{"formula": "MoB-type WB", "xc": "r2SCAN", "remark": "not checked against measurements", "share of the projected density of states at the Fermi level (W s orbitals) [%]": 1, "share of the projected density of states at the Fermi level (W p orbitals) [%]": 1, "share of the projected density of states at the Fermi level (W d orbitals) [%]": 85, "share of the projected density of states at the Fermi level (B s orbitals) [%]": 1, "share of the projected density of states at the Fermi level (B p orbitals) [%]": 13}